Computed values

| formula | space group | system | theory | remark | E$_{form}$ [eV] |
|---|---|---|---|---|---|
| CaMg2LaAg4 | R-3m | neutral Ag-on-Ca antisite, 32-atom cell, from the pure elements | r2SCAN+D4 | doubtful: it includes the strain energy of another functional's geometry | 0.8 |
| Al$_{2}$InN$_{4}$Y | #82 | neutral N vacancy (V$_{N}$), vs. pure elements, 40 atoms/cell | DFT (PBEsol) | - | 3.4 |
| MgCuAs | P3m1 | neutral Cu vacancy (10-fold site), 54-atom cell, from the pure elements | DFT (PBEsol) | - | -0.4 |
| Al$_{5}$InSb$_{6}$ | #6 | neutral Al vacancy (V$_{Al}$) (site 5 of 5), vs. pure elements, 24 atoms/cell | SCAN | doubtful: it includes the strain energy of another functional's geometry | 2.8 |
| TiSn3S8 | R-3m | neutral S vacancy (next to 2 Sn and 1 Ti), 24-atom cell, from the pure elements | r2SCAN meta-GGA | - | 1.4 |
| ordered Mg$_{0.5}$Zn$_{0.5}$S | #122 | neutral S vacancy (V$_{S}$), vs. pure elements, 32 atoms/cell | PET-OMat-S (machine-learned potential) | - | 3.8 |
| MnNi$_{4}$P$_{3}$Y$_{2}$ | #115 | neutral Ni vacancy (V$_{Ni}$) (site 2 of 3), vs. pure elements, 40 atoms/cell | r2SCAN+rVV10 | doubtful: it includes the strain energy of another functional's geometry | 1.1 |
| Ag$_{3}$Au$_{8}$In$_{2}$ | #65 | neutral H in an interstitial position (H$_{i}$), vs. pure elements, 26 atoms/cell | BEEF-vdW | doubtful: it includes the strain energy of another functional's geometry | 1.0 |
| Zr4NbZn5 | P4/mmm | neutral Zn vacancy (site 1 of 3), 40-atom cell, from the pure elements | HSE06 hybrid DFT | doubtful: it includes the strain energy of another functional's geometry | 2.0 |
| PtS$_{4}$Se$_{4}$Sn$_{3}$ | #1 | neutral antisite Se on the Sn sublattice (Se$_{Sn}$) (site 2 of 3), vs. pure elements, 24 atoms/cell | r2SCAN+rVV10 | doubtful: it includes the strain energy of another functional's geometry | 2.3 |
| Ir$_{3}$MoTi$_{4}$ | #139 | neutral Ir vacancy (V$_{Ir}$) (site 1 of 2), vs. pure elements, 32 atoms/cell | DFT (PBEsol) | - | 3.7 |
| Ca$_{5}$Cu$_{2}$In | #69 | neutral antisite In on the Ca sublattice (In$_{Ca}$) (14-fold site), vs. pure elements, 32 atoms/cell | r2SCAN meta-GGA | - | -0.4 |
| FePt$_{2}$Ta | #123 | neutral antisite Pt on the Fe sublattice (Pt$_{Fe}$), vs. pure elements, 32 atoms/cell | DFT (PBEsol) | - | -0.4 |
| PtRh | #141 | neutral antisite Pt on the Rh sublattice (Pt$_{Rh}$), supercell size: 32 atoms, chemical potential limit: Pt-rich | MACE-MPA-0 (machine-learned potential) | - | 0.0 |
| CuFHO | #14 | neutral F vacancy (V$_{F}$), vs. pure elements, 32 atoms/cell | TM | doubtful: it includes the strain energy of another functional's geometry | 3.6 |
| InN$_{2}$Ti$_{3}$ | #194 | neutral antisite In on the Ti sublattice (In$_{Ti}$) (6-fold site), vs. pure elements, 48 atoms/cell | DFT-LDA | doubtful: it includes the strain energy of another functional's geometry | 6.9 |
| HfZrZn2 | P4/mmm | neutral C interstitial, 32-atom cell, from the pure elements | vdW-DF-cx | doubtful: it includes the strain energy of another functional's geometry | 0.1 |
| GeLiLuNi | #216 | neutral Li vacancy (V$_{Li}$), vs. pure elements, 32 atoms/cell | DFT (PBEsol) | doubtful | 0.1 |
| Ca$_{2}$O$_{4}$Ti | #70 | neutral O vacancy (V$_{O}$), vs. pure elements, 28 atoms/cell | r2SCAN+rVV10 | doubtful: it includes the strain energy of another functional's geometry | 6.4 |
| SrLaTi2O6 | I-42m | neutral O vacancy (4-fold site), 40-atom cell, from the pure elements | r2SCAN meta-GGA | - | 6.5 |
| BiSb$_{4}$Sc$_{5}$ | #71 | neutral Sc vacancy (V$_{Sc}$) (site 1 of 3), vs. pure elements, 30 atoms/cell | HSE06 hybrid DFT | doubtful: it includes the strain energy of another functional's geometry | 4.1 |
| Ge6SSe4Te | P3m1 | neutral Te vacancy, 48-atom cell, from the pure elements | SevenNet-0 (machine-learned potential) | - | 0.7 |
| Ca$_{6}$FeN$_{5}$ | #193 | neutral Cu in an interstitial position (Cu$_{i}$), vs. pure elements, 24 atoms/cell | HSE06 hybrid DFT | doubtful: it includes the strain energy of another functional's geometry | 1.8 |
| Sc10Ga3Bi3 | P-62m | neutral O interstitial, 32-atom cell, from the pure elements | SevenNet-0 (machine-learned potential) | - | -5.3 |
| La2Pt4AuSn3 | P-4m2 | neutral H interstitial, 30-atom cell, from the pure elements | DFT (PBEsol) | - | -0.1 |
| Bi$_{10}$Te$_{3}$ | #166 | neutral antisite Bi on the Te sublattice (Bi$_{Te}$) (6-fold site), supercell size: 52 atoms, chemical potential limit: Bi-rich | r2SCAN meta-GGA | doubtful: it includes the strain energy of another functional's geometry | 0.3 |
| ordered HfSnS$_{2.5}$Te$_{1.5}$ | #8 | neutral interstitial Sn (Sn$_{i}$), vs. pure elements, 36 atoms/cell | r2SCAN meta-GGA | - | 0.0 |
| GaIn$_{2}$Se$_{3}$ | #12 | neutral antisite Ga on the In sublattice (Ga$_{In}$) (next to 1 In and 3 Se), vs. pure elements, 36 atoms/cell | rVV10 | - | -0.1 |
| CF$_{2}$Ti$_{2}$ | - | neutral Ti vacancy (V$_{Ti}$) in a sheet, vs. pure elements, 45 atoms/cell | HSE06 hybrid DFT | doubtful: it includes the strain energy of another functional's geometry | 3.2 |
| Zr4TaN4 | I4/m | neutral Ta-on-Zr antisite, 36-atom cell, from the pure elements | optPBE-vdW | doubtful: it includes the strain energy of another functional's geometry | 1.3 |
| CsInVCl6 | P312 | neutral Cl-site vacancy, 27-atom cell, chemical potentials of the pure elements | GAM | not the ground state; doubtful: it includes the strain energy of another functional's geometry | 2.4 |
| Hf2Ti3Rh | R-3m | neutral Hf-on-Ti antisite, 24-atom cell, from the pure elements | r2SCAN meta-GGA | - | 0.3 |